Simulation summary

| Formula | Space group | System | Method | Remark | Result |
|---|---|---|---|---|---|
| aqueous-phase scission of the silicon–oxygen bond in Si(OH)<sub>3</sub>-OSi(OH)<sub>3</sub> (a molecular model for SiO<sub>2</sub>) by H<sub>3</sub>PO<sub>4</sub> | - | 3 further explicit waters, etchant at 1 mol/L, associative path | LC-ωPBE-D3(BJ)/SMD//B3LYP-D4 | this method missed its lab check; the change with temperature is unreliable | log10 of the Eyring rate per bond in s⁻¹ (80 °C, 1 mol/L of etchant) 0.1; log10 of the Eyring rate per bond in s⁻¹ (160 °C, 1 mol/L of etchant) 0.3 |
| β-trisilicon tetranitride | - | antisite silicon on the nitrogen sublattice, charge +2, spin 1/2, on the N site with 3 Si at a mean 1.73 Å, about C1 symmetry | HSE06 | - | net spin on all the N atoms 0.42 electrons; net spin on all the Si atoms 0.58 electrons |
| 2H-WSe2 | P63/mmc | interstitial H, 2H polytype, at the measured lattice, charge +1, D3h symmetry, local vibrational mode: the highest of 2, 2-fold degenerate | PBEsol | - | harmonic wavenumber 1355 cm-1 |
| Si<sub>3</sub>N<sub>4</sub>/Al<sub>0.25</sub>Ga<sub>0.75</sub>N (polar faces) | - | N vacancy (charge +3; 1.8 Å into the amorphous Si3N4 from the interface at the N face (000-1) of Al0.25Ga0.75N; nearest its centre are Si at 2.1 Å, N at 2.7 Å and N at 2.7 Å) in a stack | PBEsol on HSE06 geometries | atoms' shifts narrowly missed their lab check; one small model of the interface | initial-state Si 2p binding-energy shift caused by the defect (one atom 2.1 Å from the defect's centre) 1.68 eV; initial-state N 1s binding-energy shift caused by the defect (one atom 2.7 Å from the defect's centre, the lower in value of 2 sorts there) 1.43 eV; initial-state N 1s binding-energy shift caused by the defect (one atom 2.7 Å from the defect's centre, the higher in value of 2 sorts there) 1.55 eV; initial-state N 1s binding-energy shift caused by the defect (one atom 2.8 Å from the defect's centre) 1.53 eV; initial-state Si 2p binding-energy shift caused by the defect (one atom 2.8 Å from the defect's centre) 1.72 eV; initial-state N 1s binding-energy shift caused by the defect (one atom 3.0 Å from the defect's centre) 1.20 eV |
| W(110) (clean surface) | - | S atom (bonded to 2 C, and to W of the surface) of intact adsorbed thiophene, coverage 0.88 per nm² | RPBE ΔSCF on r2SCAN+rVV10 geometries | its lab check passed, but had no case like this; at best metastable, as a reacted form is lower | core-level S 2p3/2 binding energy (from the Fermi level, calibrated to one measured line) 163.31 eV |
| Cu_2/Si(100)-(2×1) with each dimer capped by one NH<sub>2</sub> and one H, all NH<sub>2</sub> groups lying along one side of the row | - | lowest form found, unreacted with the surface | PBEsol | the same calculation in r2SCAN+rVV10 missed its lab check; an atom lies within the surface; may include a change of the surface itself; includes the cost of raising sunken adatoms to the surface; a much lower form may have been missed; rests on an intact structure that is metastable against reacting with the surface | binding energy per atom against isolated adatoms (positive if bound) 0.23 eV; energy to detach one atom as an isolated adatom 0.47 eV |
| low-density amorphous InGaZnO<sub>4</sub> (5.53 g/cm³) | - | O atom (neighbours Ga at 1.86 Å (which has 4 O), In at 2.07 Å (4 O), In at 2.23 Å (6 O); 2.83 Å from the defect) at an O vacancy (charge +1; the missing O was bonded to 1 In, 1 Ga and 2 Zn; nearest metals Ga at 1.8 Å, Zn at 2.0 Å, In at 2.3 Å, Zn at 2.6 Å and Ga at 3.5 Å) | LAK on r2SCAN geometries | not checked against measurements; a learned potential made the glass; this form is never the stable one in HSE06 | isotropic ¹⁷O hyperfine coupling -66.1 MHz; principal ¹⁷O hyperfine value (smallest in size) -54.1 MHz; principal ¹⁷O hyperfine value (middle in size) -54.5 MHz; principal ¹⁷O hyperfine value (largest in size) -89.5 MHz |
| CH<sub>3</sub>OH(a) → CH<sub>3</sub>O(a) + H(a) on the Mo(111) facet | - | - | RPBE//rev-vdW-DF2 | - | activation barrier from the adsorbed reactant 0.54 eV; energy of the transition state relative to the gas-phase reactant 0.15 eV |
| disilicon dinitride oxide | Cmc2<sub>1</sub> | defect pair of a nitrogen vacancy and aluminum incorporated on the silicon sublattice, charge -1, spin 1/2, about C1 symmetry, nucleus: Al with 1 O at 1.73 Å and 2 N at 1.85 to 1.86 Å, part of the defect, 2.69 Å from the atom with the most spin | HSE06 | the isotropic part lacks core polarization | isotropic ²⁷Al hyperfine coupling a -39.6 MHz; axial ²⁷Al hyperfine coupling b (A∥ = a + 2b) 5.28 MHz |
| hydroxylated w-ZnO(0001) with a bridging OH coverage of 5.6 nm⁻² | - | surface Zn atom (bonded to 3 O, and to O of the adsorbate; 1.4 Å below the adsorbate-free surface's top heavy atom) beside the adsorbed product of the step OH* + CF3COOH → O2CCF3* + H2O, coverage 0.92 per nm² | PBEsol ΔSCF on r2SCAN+rVV10 geometries | its lab check passed, but had no case like this; the slab has an unscreened polarization field; the slab's own field lowers the top's lines by roughly 0.2 eV against the substrate's; the product may have lower forms | core-level Zn 2p3/2 binding-energy shift (relative to the substrate's own line) 0.13 eV |
| lone Zr atom on a substrate-free pristine 1T-PtS<sub>2</sub> single layer | - | - | r2SCAN+rVV10 | not checked against measurements | barrier to pass through the sheet from its deepest site 2.95 eV |
| CFO(a) → CF(a) + O(a) on the Ir(111) facet | - | - | harmonic transition-state theory on optB88-vdW//rev-vdW-DF2 | the same calculation in rev-vdW-DF2 missed its lab check on barriers | log10 of the forward rate constant in s⁻¹ (200 °C) -6.2; log10 of the forward rate constant in s⁻¹ (300 °C) -2.9; log10 of the forward rate constant in s⁻¹ (400 °C) -0.6; log10 of the backward rate constant in s⁻¹ (300 °C, per site at unit coverages) -2.2 |
| t-phase Hf<sub>0.5</sub>Zr<sub>0.5</sub>O<sub>2</sub> (P42/nmc) with 3.12% Be (cation-site basis) and 1.56% compensating O vacancies (O-site basis) | - | clamped to the polar phase's (001) plane at 0% biaxial strain, in its own lowest orientation, one quasi-random Zr16Hf15BeO63 cell | r2SCAN+rVV10 | the tetragonal cell is distorted, and is tetragonal only on average | mean Bader charge of Be 1.77 e; mean Bader charge of Hf 2.73 e; mean Bader charge of Zr 2.69 e; mean Bader charge of O -1.36 e |
| a single In adatom on bare NiSi(010), in the setting Pnma, whose b is the shortest axis | - | unreacted with the surface | RPBE | the same calculation in r2SCAN+rVV10 missed its lab check; the thin slab distorts; the surface is metastable, as it has a lower form | binding energy against the free atom (positive if bound) 2.62 eV |
| WSi2 | I4/mmm | C11b structure, under a constant hydrostatic pressure of 8 GPa, in tension along [001], other stresses relaxed, stress and strain counted from the hydrostatic state | r2SCAN | - | lowest phonon frequency (over a small supercell's wavevectors without the translations, negative if imaginary, at 5% tensile strain) 3.71 THz; lowest phonon frequency (over a small supercell's wavevectors without the translations, negative if imaginary, at 7.5% tensile strain) 2.49 THz |
| CH<sub>3</sub>CHNCH<sub>3</sub>* -> CH<sub>3</sub>CNCH<sub>3</sub>* + H* on RhSi(011) with the MnP structure, Si-terminated, in the b < a < c setting | - | - | RPBE//rev-vdW-DF2 | - | activation barrier from the adsorbed reactant 0.91 eV; energy of the transition state relative to the gas-phase reactant 0.28 eV |
| the gas-phase dissociation GeMe3Cl⁺ → GeMe3⁺ + Cl | - | - | ωB97M-V//ωB97X-D3(BJ) | not checked against measurements | dissociation energy at 0 K 1.21 eV |
| beta-gallium sesquioxide | - | defect pair of the hydrogen interstitial and indium incorporated on the gallium sublattice, charge +1, at a 6-fold site of Ga, C1 symmetry, local vibrational mode: the 2nd highest of 3, a bend or wag of H across its bond to O | HSE06 at r2SCAN's lattice | - | harmonic wavenumber (80-site cell, one k-point) 1210 cm-1 |
| low quartz (silicon(IV) oxide) | - | defect pair of an oxygen vacancy and phosphorus incorporated on the silicon sublattice, charge 0, spin 1/2, about C1 symmetry, nucleus: O with 1 P at 1.60 Å and 1 Si at 1.63 Å, 3.43 Å from the atom with the most spin | HSE06 | - | isotropic ¹⁷O hyperfine coupling a 3.62 MHz; axial ¹⁷O hyperfine coupling b (A∥ = a + 2b) -3.55 MHz; quadrupole coupling eQVzz/h of ¹⁷O -7.62 MHz; field-gradient asymmetry η 0.15; net spin on the atom (in its Voronoi cell) 0.022 electrons; net p spin on the atom (in its PAW sphere) 0.009 electrons |
| Hf(NEt2)4 adsorbed on Ru(0001), with a quarter layer of O in hcp hollows (2×2) | - | coverage 0.57 per nm², intact | rev-vdW-DF2 | - | shortest bond from adsorbate Hf to surface O 2.31 Å |
| the gas-phase reaction Se(NHMe)2 → SeH(NHMe) + HN=CH2 | - | - | PBE0-D3(BJ) | not checked against measurements | reaction enthalpy at 298 K 82.0 kJ/mol; reaction entropy at 298 K and 1 bar 170 J/(mol K) |
| vacancy formed by removing one surface Pt atom from Pt-terminated I4/mmm Pt<sub>2</sub>Si(101) | - | ideal cut, lowest-energy termination | r2SCAN | this method missed its lab check on pure metals' adatoms; this ideal face wouldn't be stable in equilibrium | migration barrier (along [010]) 1.09 eV; migration barrier (across [010]) 1.29 eV |
| unsupported 6-cation-layer (001) slab cleaved from ferroelectric o-Hf<sub>0.5</sub>Zr<sub>0.5</sub>O<sub>2</sub> (Pca21) | - | polar axis c, Hf and Zr in alternate planes, with 2 × (OH⁻ added on the positive face and H⁺ added on the negative face) per 26 Å² cell, faces named by its polarization as cut | r2SCAN+rVV10 | not checked against measurements; the film left that phase as it relaxed, and what it became depends on the search | mean bond length of O bound to 2 cations (at the polarization's positive face) 1.99 Å; mean Bader charge of O bound to 2 cations (at the polarization's positive face) -1.24 e; mean bond length of O bound to 3 cations (at the polarization's positive face) 2.12 Å; mean Bader charge of O bound to 3 cations (at the polarization's positive face) -1.32 e; mean bond length of OH bound to 2 cations (at the polarization's positive face) 2.17 Å; mean Bader charge of OH bound to 2 cations (at the polarization's positive face) -0.68 e |
| the reaction Al(CH3CH(CH2)CH3)3* + Ta(CH3)3Cl2* → Al(CH3CH(CH2)CH3)3Cl* + Ta(CH3)3Cl* on Al-terminated Al3Ta(110) | - | - | harmonic transition-state theory on r2SCAN+rVV10//rev-vdW-DF2 | the same calculation in rev-vdW-DF2 missed its lab check on barriers; an adsorbed state has a lower form, perhaps behind a barrier; a lower minimum lies just before the saddle | log10 of the forward rate constant in s⁻¹ (200 °C, per site at unit coverages) 12.9; log10 of the forward rate constant in s⁻¹ (300 °C, per site at unit coverages) 12.4; log10 of the forward rate constant in s⁻¹ (400 °C, per site at unit coverages) 12.1 |